DFT results

| Compound | Space group | Case | Functional | Remark | Result |
|---|---|---|---|---|---|
| In2AlP3 | P3m1 | - | PET-MAD-S 1.6+D3(BJ) (machine-learned potential) | without LO-TO splitting | top optical phonon 436 cm⁻¹ |
| MnCr2S4 | C2/m | +2.4% uniaxial strain along [010], other dimensions held | DFT-PBEsol | - | mean distance to the nearest neighbour 2.360 Å; shortest distance from Mn to its first shell of neighbours 2.431 Å; longest distance from Mn to its first shell of neighbours 2.482 Å |
| GeSi | P63/mmc | - | GFN1-xTB (tight binding) | - | volume 18.6 Å³ per atom |
| fcc Cu | - | (110) plane strained biaxially by +3% | WC | - | density of states within about 0.2 eV of the Fermi level 0.312 states/eV per atom; mean Fermi velocity 10.77 10⁵ m/s |
| Ta2CP | P63/mmc | - | DFT (LDA) | - | volume 13.0 Å³ per atom |
| In3Au5O4 | C2/m | - | PBE+D4 | - | density of states within about 0.4 eV of the Fermi level 0.176 states/eV per atom |
| Cu3S2Se | P-6m2 | - | SevenNet-l3i5 (machine-learned potential) | - | lowest optical phonon at the zone centre (negative if imaginary) -33.04 cm⁻¹ |
| Pb2W | P6222 | - | DFT-PBEsol | - | lattice constant a 5.449 Å; lattice constant c 7.535 Å; density 15.38 g/cm³; mean distance to the nearest neighbour 2.952 Å |